Simulation summary

HfO4Zr (#65) was studied in GGA-PBE, where its computed E_g (direct) equals 3.697 eV.
O6Si2Sn (#21) (under uniaxial strain of +3% in the [010] direction, other dimensions fixed) was studied in HSE06@PBE, where its computed E_g (direct) equals 5.012 eV.
Within HSE06@PBE, GaIn2P3 (#44) (-2.4% [001] uniaxial strain) is found to have a computed E_g (direct) of 1.565 eV.
Within r²SCAN, Ba2ZrPbO6 (Fm-3m) (+1.5% biaxial strain in the (111) plane, other dimensions held) is found to have a computed E_g (direct) of 2.453 eV.
cubic perovskite CaSnO3 (Pm-3m) (at 2.5 GPa) was studied in GW (G0W0@PBEsol), where its computed E_g (direct) equals 4.742 eV.
Within r²SCAN, MoS3SeW (#156) (biaxial ε_∥ = -0.5%, (0001) plane) is found to have a computed E_g (direct) of 1.819 eV.
N2OZr2 (#139) (under an applied pressure of 3 GPa) was studied in GW (G0W0@PBEsol), where its computed E_g (direct) equals 3.013 eV.
AlAs4Ga2Y (#6) was studied in TPSS, where its computed E_g (direct) equals 0.963 eV.